AlGaN2 (P3m1), Ge-on-Al substitution (site 2 of 3), on 1 of 12 sublattice sites
functional: r²SCAN
substitution energy: 5.0 eV

zinc-blende GeSi (F-43m), N-on-Ge substitution, on 1 of 16 sublattice sites
functional: revPBE
remark: doubtful: it includes the strain energy of another functional's geometry
substitution energy: 2.0 eV

La4Pb3 (I-43d), Ag-on-Pb substitution, on 1 of 12 sublattice sites
functional: r²SCAN
substitution energy: 2.2 eV

S2Se3Te3Ti4 (P3m1), Sb-on-Te substitution (site 3 of 3), on 1 of 9 sublattice sites
functional: r²SCAN
remark: doubtful: it includes the strain energy of another functional's geometry
substitution energy: 1.4 eV

Zr6CN5 (P2/m), P substituting for N (site 3 of 3), 1 in 10
functional: r²SCAN
substitution energy: 3.0 eV

w-BN (P63mc), Si substituting for N, under -0.75% of biaxial strain in the (0001) plane, 1 in 18
functional: GGA-PBE
remark: doubtful: it includes the strain energy of another functional's geometry
substitution energy: 11.7 eV

kesterite-type CZTS, Sb-on-Sn substitution, on 1 of 4 sublattice sites
functional: PET-MAD-S 1.6 (machine-learned potential)
substitution energy: 1.4 eV

silica (SiO2) (I41/amd), Ag-on-Si substitution, on 1 of 10 sublattice sites
functional: GGA-PBEsol
remark: doubtful
substitution energy: 10.9 eV

S3SeVW (P3m1), As-on-Se substitution, on 1 of 4 sublattice sites
functional: PBE+D3(BJ)
substitution energy: 1.6 eV

MoS4Ti (P-6m2), As-on-S substitution (next to 3 Ti), on 1 of 16 sublattice sites
functional: LDA
remark: doubtful: it includes the strain energy of another functional's geometry
substitution energy: 2.3 eV

NTe2TiZr, vanadium-on-Zr substitution in a sheet, on 1 of 7 sublattice sites
functional: GGA-PBEsol
substitution energy: 1.5 eV

AgBa2Cu2NaO4 (P-1), Zn-on-Cu substitution (6-fold site), on 1 of 6 sublattice sites
functional: GGA-PBE
substitution energy: 0.5 eV

AlInLi2Se4 (I-4), Si-on-Al substitution, on 1 of 4 sublattice sites
functional: PET-OMat-S+D3(BJ) (machine-learned potential)
substitution energy: 1.8 eV

AgAlO2 (P63/mmc), Si substituting for Al, 1 in 8
functional: GGA-PBEsol
substitution energy: 1.8 eV

TaSiC2 (P3m1), N substituting for C (site 1 of 6), 1 in 24
functional: r2SCAN+D3(BJ)-ATM
substitution energy: -1.1 eV

As2GaIn (P3m1), Ge-on-As substitution (next to 1 Ga and 3 In), on 1 of 18 sublattice sites
functional: WC
remark: doubtful: it includes the strain energy of another functional's geometry
substitution energy: 1.1 eV

CN2Nb2V (P-6m2), Sb-on-vanadium substitution, on 1 of 4 sublattice sites
functional: GGA-PBEsol
substitution energy: 5.9 eV

Ge4Si7Sn (P1), Sb-on-Ge substitution (site 1 of 4), on 1 of 8 sublattice sites
functional: GGA-PBE
remark: doubtful
substitution energy: 0.8 eV

CoNiSi4 (P4/mmm), Pt-on-Ni substitution, on 1 of 4 sublattice sites
functional: MACE-MPA-0 (machine-learned potential)
substitution energy: 0.2 eV

LiSr3SbO6 (R-3c), Zn substituting for Li, 1 in 4
functional: r²SCAN
substitution energy: 3.9 eV

Al2Ga3N5 (Cm), Sn-on-Al substitution (site 1 of 2), on 1 of 6 sublattice sites
functional: PET-OMat-S (machine-learned potential)
substitution energy: 3.9 eV

diiron arsenide (Fe2As) (P4/nmm), Mn-on-Fe substitution (12-fold site), on 1 of 16 sublattice sites
functional: r²SCAN
remark: doubtful: it includes the strain energy of another functional's geometry
substitution energy: -0.2 eV

HgS2Zn (P3m1), In-on-Zn substitution, on 1 of 9 sublattice sites
functional: MACE-MPA-0 (machine-learned potential)
substitution energy: 0.4 eV

B2 AuMg (Pm-3m), Zn-on-Au substitution, on 1 of 16 sublattice sites
functional: r²SCAN
remark: doubtful
substitution energy: 1.0 eV

Ga4O8Sn (C2/m), Pb-on-Ga substitution (4-fold site), on 1 of 8 sublattice sites
functional: PBE+D3
remark: doubtful: it includes the strain energy of another functional's geometry
substitution energy: 3.4 eV

Al2CoCu (Cmmm), Au-on-Cu substitution (next to 6 Al and 4 Co), on 1 of 9 sublattice sites
functional: PET-OMat-S (machine-learned potential)
substitution energy: 0.1 eV

GaAl6P7 (Cm), Ti substituting for Al (site 3 of 6), 1 in 18
functional: GGA-PBEsol
substitution energy: 1.0 eV

A15 V3Ir (Pm-3n), Mn substituting for Ir, 1 in 8
functional: LDA
substitution energy: 1.2 eV

SeTeZn2 (R3m), Sb-on-Se substitution, on 1 of 7 sublattice sites
functional: GGA-PBEsol
substitution energy: 2.0 eV

Cu2Na (Fd-3m), Li-on-Cu substitution, on 1 of 16 sublattice sites
functional: PET-OMat-S (machine-learned potential)
substitution energy: 0.0 eV

Hf2Ti4C3N3 (P1), P substituting for C (site 3 of 3), 1 in 6
functional: GGA-PBEsol
substitution energy: 1.2 eV

AlInN2 (R3m), C-on-N substitution (next to 1 Al and 3 In), on 1 of 14 sublattice sites
functional: LDA
remark: doubtful: it includes the strain energy of another functional's geometry
substitution energy: 4.2 eV